InGaZnO4 (R3m) with Zr on 25% of the Ga sites (3.1×10²¹ cm⁻³) (crystal with Ga and Zn in separate layers, periodic array of neutral dopants, at the undoped r2SCAN lattice, no spin-orbit coupling) was studied in r2SCAN (remark: not checked against measurements), where its electron–dopant scattering potential (rms matrix element × cell volume) for states 1.12 Å⁻¹ apart and 2.69 eV from the band edge equals 63 eV Å³.
SiGe (F-43m) with P on 3.12% of the Si sites (7.3×10²⁰ cm⁻³) (ordered alloy, periodic array of neutral dopants, at the undoped r2SCAN lattice, no spin-orbit coupling) was studied in r2SCAN (remark: not checked against measurements), where its electron–dopant scattering potential (rms matrix element × cell volume) for states 0.57 Å⁻¹ apart and 0.04 eV from the band edge equals 8 eV Å³.
Within r2SCAN, crystalline InGaZnO4 (R3m) at a substitutional H doping level of 1.4×10²¹/cm³ (O-site fraction 2.78%) (crystal with Ga and Zn in separate layers, periodic array of neutral dopants, site beside 1 Ga and 3 Zn, at the undoped r2SCAN lattice, site symmetry m, no spin-orbit coupling) (remark: not checked against measurements) is found to have an electron–dopant scattering potential (rms matrix element × cell volume) for states 0.73 Å⁻¹ apart and 1.51 eV from the band edge of 120 eV Å³.
bulk Si (Fd-3m) containing Te_Si defects at a site fraction of 0.781% (3.9×10²⁰ cm⁻³) (periodic neutral impurities, r2SCAN lattice of the undoped host, spin-orbit coupling neglected) was studied in TASK on r2SCAN geometries (remark: not checked against measurements), where its electron–dopant scattering potential (rms matrix element × cell volume) for states 0.58 Å⁻¹ apart and 0.04 eV from the band edge equals 55 eV Å³.
Within r2SCAN, Sb-doped SiGe (F-43m, 7.3×10²⁰ cm⁻³, 3.12% of Si sites substituted) (ordered alloy, neutral dopants in a periodic supercell, undoped r2SCAN lattice parameters, without SOC) (remark: not checked against measurements) is found to have an electron–dopant scattering potential (rms matrix element × cell volume) for states 0.57 Å⁻¹ apart and 0.04 eV from the band edge of 5 eV Å³.
ZnO (P63mc) with Si on 2.08% of the Zn sites (8.8×10²⁰ cm⁻³) (periodic array of neutral dopants, at the undoped r2SCAN lattice, no spin-orbit coupling) was studied in TASK on r2SCAN geometries (remark: not checked against measurements), where its electron–dopant scattering potential (rms matrix element × cell volume) for states 0.60 Å⁻¹ apart and 1.05 eV from the band edge equals 31 eV Å³.
diamond-cubic Ge (Fd-3m) with 3.12% of its atoms replaced by Pb (1.4×10²¹ cm⁻³) (periodic arrangement of neutral dopant atoms, undoped bulk r2SCAN cell dimensions, without spin-orbit coupling, E_CBM evaluated at L) was studied in TASK on r2SCAN geometries (remark: not checked against measurements), where its electron–dopant scattering potential (rms matrix element × cell volume) for states 1.11 Å⁻¹ apart and 0.03 eV from the band edge equals 4 eV Å³.
Within HSE06 on r2SCAN geometries, the P-4m2 phase of Si3Ge with arsenic substituted for 3.12% of its germanium atoms (3.8×10²⁰ dopants per cm³) (ordered alloy, neutral dopants in a periodic supercell, undoped r2SCAN lattice parameters, without SOC) (remark: not checked against measurements) is found to have an electron–dopant scattering potential (rms matrix element × cell volume) for states 0.57 Å⁻¹ apart and 0.21 eV from the band edge of 33 eV Å³.
ZnO (P63mc) with F on 2.08% of the O sites (8.8×10²⁰ cm⁻³) (periodic array of neutral dopants, at the undoped r2SCAN lattice, no spin-orbit coupling) was studied in HSE06 on r2SCAN geometries (remark: not checked against measurements), where its electron–dopant scattering potential (rms matrix element × cell volume) for states 0.60 Å⁻¹ apart and 1.05 eV from the band edge equals 40 eV Å³.
Within HSE06 on r2SCAN geometries, β-Ga2O3 (C2/m) with Ge on 8.33% of the Ga sites (3.2×10²¹ cm⁻³) (periodic array of neutral dopants, site beside 4 O, at the undoped r2SCAN lattice, site symmetry m, no spin-orbit coupling) (remark: not checked against measurements; another form is close in energy, and other methods may prefer it) is found to have an electron–dopant scattering potential (rms matrix element × cell volume) for states 0.87 Å⁻¹ apart and 1.74 eV from the band edge of 130 eV Å³.
bulk Ge (Fd-3m) containing Bi_Ge defects at a site fraction of 0.781% (3.4×10²⁰ cm⁻³) (periodic arrangement of neutral dopant atoms, undoped bulk r2SCAN cell dimensions, without spin-orbit coupling, E_CBM evaluated at L) was studied in HSE06 on r2SCAN geometries (remark: not checked against measurements), where its electron–dopant scattering potential (rms matrix element × cell volume) for states 0.96 Å⁻¹ apart and 0.02 eV from the band edge equals 42 eV Å³.
Within r2SCAN, SnO2:Hf (P42/mnm, 6.25% of the Sn sublattice, [Hf] = 1.7×10²¹ cm⁻³) (periodic neutral impurities, r2SCAN lattice of the undoped host, spin-orbit coupling neglected) (remark: not checked against measurements) is found to have an electron–dopant scattering potential (rms matrix element × cell volume) for states 0.82 Å⁻¹ apart and 1.90 eV from the band edge of 46 eV Å³.
GaN (hexagonal, P63mc) with 6.25% Sn occupancy on the Ga site (2.7×10²¹ cm⁻³) (periodic neutral impurities, r2SCAN lattice of the undoped host, spin-orbit coupling neglected) was studied in HSE06 on r2SCAN geometries (remark: not checked against measurements), where its electron–dopant scattering potential (rms matrix element × cell volume) for states 0.61 Å⁻¹ apart and 1.21 eV from the band edge equals 140 eV Å³.
crystalline InGaZnO4 (R3m) at a substitutional La doping level of 3.1×10²¹/cm³ (Zn-site fraction 25%) (Ga and Zn on separate crystal planes, periodically arranged neutral dopants, cell fixed to the undoped r2SCAN one, spin-orbit interaction omitted) was studied in LAK on r2SCAN geometries (remark: not checked against measurements), where its electron–dopant scattering potential (rms matrix element × cell volume) for states 1.12 Å⁻¹ apart and 2.69 eV from the band edge equals 49 eV Å³.
ZnO (hexagonal, P63mc) with 2.78% Lu occupancy on the Zn site (1.2×10²¹ cm⁻³) (periodic neutral impurities, r2SCAN lattice of the undoped host, spin-orbit coupling neglected) was studied in HSE06 on r2SCAN geometries (remark: not checked against measurements), where its electron–dopant scattering potential (rms matrix element × cell volume) for states 0.60 Å⁻¹ apart and 1.05 eV from the band edge equals 28 eV Å³.
Within LAK on r2SCAN geometries, the β polymorph of Ga2O3 (C2/m) with 9.5×10²⁰ fluorine atoms per cm³ in place of 1.67% of its oxygen atoms (periodically repeated neutral dopants, site with 3 Ga neighbors (1 tetrahedrally coordinated), r2SCAN lattice constants of the pristine host, site symmetry m, no SOC) (remark: not checked against measurements; another form is close in energy, and other methods may prefer it) is found to have an electron–dopant scattering potential (rms matrix element × cell volume) for states 0.67 Å⁻¹ apart and 1.19 eV from the band edge of 59 eV Å³.
SnO2:P (P42/mnm, 6.25% of the Sn sublattice, [P] = 1.7×10²¹ cm⁻³) (periodic neutral impurities, r2SCAN lattice of the undoped host, spin-orbit coupling neglected) was studied in HSE06 on r2SCAN geometries (remark: not checked against measurements), where its electron–dopant scattering potential (rms matrix element × cell volume) for states 0.82 Å⁻¹ apart and 1.90 eV from the band edge equals 3 eV Å³.
Within TASK on r2SCAN geometries, InGaZnO4 (R3m) doped with hafnium to 7.7×10²⁰ atoms/cm³ (6.25% of the gallium sites) (Ga and Zn on separate crystal planes, periodically arranged neutral dopants, cell fixed to the undoped r2SCAN one, spin-orbit interaction omitted) (remark: not checked against measurements) is found to have an electron–dopant scattering potential (rms matrix element × cell volume) for states 0.60 Å⁻¹ apart and 1.09 eV from the band edge of 34 eV Å³.
In2O3 (Ia-3) with Cl on 2.08% of the O sites (9.5×10²⁰ cm⁻³) (periodic array of neutral dopants, at the undoped r2SCAN lattice, no spin-orbit coupling) was studied in HSE06 on r2SCAN geometries (remark: not checked against measurements), where its electron–dopant scattering potential (rms matrix element × cell volume) for states 0.62 Å⁻¹ apart and 1.21 eV from the band edge equals 17 eV Å³.
Bi-doped SiGe (F-43m, 3.7×10²⁰ cm⁻³, 1.56% of Si sites substituted) (ordered alloy, neutral dopants in a periodic supercell, undoped r2SCAN lattice parameters, without SOC) was studied in LAK on r2SCAN geometries (remark: not checked against measurements), where its electron–dopant scattering potential (rms matrix element × cell volume) for states 0.57 Å⁻¹ apart and 0.04 eV from the band edge equals 62 eV Å³.
In2O3 (cubic, Ia-3) with a substitutional Ta content of 9.5×10²⁰/cm³ (3.12% of In lattice sites) (periodically repeated neutral dopants, site with 6 O neighbors and point symmetry 2, r2SCAN lattice constants of the pristine host, no SOC) was studied in LAK on r2SCAN geometries (remark: not checked against measurements; another form is close in energy, and other methods may prefer it), where its electron–dopant scattering potential (rms matrix element × cell volume) for states 0.62 Å⁻¹ apart and 1.21 eV from the band edge equals 25 eV Å³.
InGaZnO4 (R3m) doped with aluminum to 7.7×10²⁰ atoms/cm³ (6.25% of the zinc sites) (Ga and Zn on separate crystal planes, periodically arranged neutral dopants, cell fixed to the undoped r2SCAN one, spin-orbit interaction omitted) was studied in r2SCAN (remark: not checked against measurements), where its electron–dopant scattering potential (rms matrix element × cell volume) for states 0.60 Å⁻¹ apart and 1.09 eV from the band edge equals 3 eV Å³.
1.0×10²¹ cm⁻³ Ge-doped SiC (polytype 4H, P63mc, C-site dopant fraction 2.08%) (periodic supercell, dopant charge state q = 0, k site next to 4 Si, undoped r2SCAN cell parameters, site point group 3m, SOC not included) was studied in r2SCAN (remark: not checked against measurements; another form is close in energy, and other methods may prefer it), where its electron–dopant scattering potential (rms matrix element × cell volume) for states 1.18 Å⁻¹ apart and 0.00 eV from the band edge equals 40 eV Å³.
InGaZnO4 (R3m) doped with tin to 4.9×10²⁰ atoms/cm³ (4% of the indium sites) (Ga and Zn on separate crystal planes, periodically arranged neutral dopants, cell fixed to the undoped r2SCAN one, spin-orbit interaction omitted) was studied in r2SCAN (remark: not checked against measurements), where its electron–dopant scattering potential (rms matrix element × cell volume) for states 0.50 Å⁻¹ apart and 0.80 eV from the band edge equals 76 eV Å³.
Within TASK on r2SCAN geometries, In2O3 (cubic, Ia-3) with a substitutional La content of 9.5×10²⁰/cm³ (3.12% of In lattice sites) (periodically repeated neutral dopants, site with 6 O neighbors and point symmetry 2, r2SCAN lattice constants of the pristine host, no SOC) (remark: not checked against measurements; another form is close in energy, and other methods may prefer it) is found to have an electron–dopant scattering potential (rms matrix element × cell volume) for states 0.62 Å⁻¹ apart and 1.21 eV from the band edge of 63 eV Å³.
bulk Si (Fd-3m) containing C_Si defects at a site fraction of 0.781% (3.9×10²⁰ cm⁻³) (periodic neutral impurities, r2SCAN lattice of the undoped host, spin-orbit coupling neglected) was studied in LAK on r2SCAN geometries (remark: not checked against measurements), where its electron–dopant scattering potential (rms matrix element × cell volume) for states 0.58 Å⁻¹ apart and 0.04 eV from the band edge equals 33 eV Å³.
Within LAK on r2SCAN geometries, crystalline InGaZnO4 (R3m) at a substitutional Hf doping level of 1.4×10²¹/cm³ (In-site fraction 11.1%) (Ga/Zn layer-ordered crystal, periodic neutral dopants on Cs sites, pristine r2SCAN cell, no SOC) (remark: not checked against measurements; another form is close in energy, and other methods may prefer it) is found to have an electron–dopant scattering potential (rms matrix element × cell volume) for states 0.73 Å⁻¹ apart and 1.51 eV from the band edge of 38 eV Å³.
Within HSE06 on r2SCAN geometries, Ga-substituted InAs (F-43m, In-site dopant fraction 6.25%, dopant concentration 1.1×10²¹ cm⁻³) (neutral dopants in a periodic supercell, lattice constants fixed at the undoped r2SCAN+rVV10 values, without SOC) (remark: not checked against measurements) is found to have an electron–dopant scattering potential (rms matrix element × cell volume) for states 1.03 Å⁻¹ apart and 1.19 eV from the band edge of 29 eV Å³.
SnO2:F (P42/mnm, 3.12% of the O sublattice, [F] = 1.7×10²¹ cm⁻³) (periodic neutral impurities, r2SCAN lattice of the undoped host, spin-orbit coupling neglected) was studied in r2SCAN (remark: not checked against measurements), where its electron–dopant scattering potential (rms matrix element × cell volume) for states 0.82 Å⁻¹ apart and 1.90 eV from the band edge equals 33 eV Å³.
Within r2SCAN, bulk Ge (Fd-3m) containing As_Ge defects at a site fraction of 0.781% (3.4×10²⁰ cm⁻³) (periodic arrangement of neutral dopant atoms, undoped bulk r2SCAN cell dimensions, without spin-orbit coupling, E_CBM evaluated at L) (remark: not checked against measurements) is found to have an electron–dopant scattering potential (rms matrix element × cell volume) for states 0.96 Å⁻¹ apart and 0.02 eV from the band edge of 140 eV Å³.
Within TASK on r2SCAN geometries, InGaZnO4 (R3m) with Hf on 6.25% of the In sites (7.7×10²⁰ cm⁻³) (crystal with Ga and Zn in separate layers, periodic array of neutral dopants, at the undoped r2SCAN lattice, site symmetry 3m, no spin-orbit coupling) (remark: not checked against measurements; another form is close in energy, and other methods may prefer it) is found to have an electron–dopant scattering potential (rms matrix element × cell volume) for states 0.60 Å⁻¹ apart and 1.09 eV from the band edge of 43 eV Å³.
SiC (polytype 4H, P63mc) with 7.6×10²⁰ cm⁻³ of Sn impurities at 1.56% occupancy of the Si sublattice (uncharged dopants in a regular array, each on a hexagonal site next to 4 carbon atoms, r2SCAN lattice as before doping, 3m symmetry at the dopant, SOC ignored) was studied in HSE06 on r2SCAN geometries (remark: not checked against measurements; another form is close in energy, and other methods may prefer it), where its electron–dopant scattering potential (rms matrix element × cell volume) for states 1.18 Å⁻¹ apart and 0.00 eV from the band edge equals 10 eV Å³.